DFT results

When ordered Zn0.5Cd0.5Se0.25Te0.75 in C2, #5 is calculated with MACE-MPA-0 (machine-learned potential), the shear modulus (Hill average) is 16.87 GPa, the Young's modulus (Hill average) is 44.61 GPa, the Poisson's ratio (Hill average) is 0.323, the longitudinal speed of sound in a polycrystal is 3.449 km/s, the transverse speed of sound in a polycrystal is 1.765 km/s and the elastic Debye temperature is 186.7 K.
When WMoN2 in Amm2 is calculated with PET-OMat-S (machine-learned potential), the shear modulus (Hill average) is 133.8 GPa, the Young's modulus (Hill average) is 357.0 GPa, the Poisson's ratio (Hill average) is 0.334, the longitudinal speed of sound in a polycrystal is 6.565 km/s, the transverse speed of sound in a polycrystal is 3.279 km/s and the elastic Debye temperature is 503.9 K.
We ran PET-OMAD-S (machine-learned potential) on TiNb2Ru3 in P4/mmm, #123 and found that its shear modulus (Hill average) is 67.59 GPa, its Young's modulus (Hill average) is 184.7 GPa, its elastic constant C11 is 329.0 GPa, its elastic constant C12 is 152.2 GPa, its elastic constant C13 is 201.8 GPa and its elastic constant C33 is 305.6 GPa.
When ordered Mg0.2Hg0.8S0.2Te0.8 in Imm2, #44 is calculated with PBEsol, the shear modulus (Hill average) is 13.58 GPa, the Young's modulus (Hill average) is 36.89 GPa, the Poisson's ratio (Hill average) is 0.358, the longitudinal speed of sound in a polycrystal is 2.938 km/s, the transverse speed of sound in a polycrystal is 1.382 km/s and the elastic Debye temperature is 145.9 K.
When TaW2Mo2C5 in P3m1, #156 is calculated with MACE-MPA-0 (machine-learned potential), the shear modulus (Hill average) is 167.6 GPa, the Young's modulus (Hill average) is 441.8 GPa, the elastic constant C11 is 641.4 GPa, the elastic constant C12 is 263.0 GPa, the elastic constant C13 is 271.7 GPa and the elastic constant C33 is 765.6 GPa.
When kesterite-type MgCu2SnSe4 is calculated with PBEsol, the shear modulus (Hill average) is 20.80 GPa, the Young's modulus (Hill average) is 55.98 GPa, the elastic constant C11 is 76.70 GPa, the elastic constant C12 is 52.13 GPa, the elastic constant C13 is 52.17 GPa and the elastic constant C33 is 78.14 GPa.
We ran PET-OMAD-S (machine-learned potential) on MgCu2SiS2Te2 in C2 and found that its shear modulus (Hill average) is 24.05 GPa, its Young's modulus (Hill average) is 64.23 GPa, its highest zone-centre vibration of the computed cell is 459.6 cm⁻¹, its Poisson's ratio (Hill average) is 0.335, its longitudinal speed of sound in a polycrystal is 4.573 km/s and its transverse speed of sound in a polycrystal is 2.277 km/s.
When ordered SrSe0.25Te0.25S0.5 in Cmmm, #65 is calculated with PET-OMat-S (machine-learned potential), the shear modulus (Hill average) is 26.56 GPa, the Young's modulus (Hill average) is 65.37 GPa, the highest zone-centre vibration of the computed cell is 190.8 cm⁻¹, the energy of mixing from Sr4SeTe3 and Sr4SeS3 in the Cmmm structure is 46.23 meV/atom, the Poisson's ratio (Hill average) is 0.230 and the longitudinal speed of sound in a polycrystal is 4.294 km/s.
We ran SevenNet-l3i5 (machine-learned potential) on CsRbHOBr in Cm, #8 and found that its shear modulus (Hill average) is 4.23 GPa, its Young's modulus (Hill average) is 11.07 GPa, its Poisson's ratio (Hill average) is 0.307, its longitudinal speed of sound in a polycrystal is 2.130 km/s, its transverse speed of sound in a polycrystal is 1.123 km/s and its elastic Debye temperature is 118.8 K.
When Ti3TaNb2W3Al3 in Imm2 is calculated with SevenNet-0 (machine-learned potential), the shear modulus (Hill average) is 15.62 GPa, the Young's modulus (Hill average) is 45.32 GPa, the highest zone-centre vibration of the computed cell is 266.6 cm⁻¹, the energy of mixing from TiNbWAl and TiTaWAl in the F-43m structure is -1.880 meV/atom, the Poisson's ratio (Hill average) is 0.451 and the longitudinal speed of sound in a polycrystal is 4.281 km/s.
When AlN (P63mc) is measured, the shear modulus is 131 GPa and the Young's modulus is 308 GPa (298 K). We ran PBEsol on AlN in F-43m and found that its shear modulus (Hill average) is 119.7 GPa, its Young's modulus (Hill average) is 299.8 GPa, its elastic constant C11 is 288.4 GPa, its elastic constant C12 is 158.9 GPa, its elastic constant C44 is 180.4 GPa and its highest zone-centre vibration of the computed cell is 703.7 cm⁻¹.
When NaCaP in P-62m is calculated with PET-MAD-S 1.6+D3(BJ) (machine-learned potential), the shear modulus (Hill average) is 37.48 GPa, the Young's modulus (Hill average) is 89.51 GPa, the elastic constant C11 is 91.09 GPa, the elastic constant C12 is 24.29 GPa, the elastic constant C13 is 24.82 GPa and the elastic constant C33 is 110.7 GPa.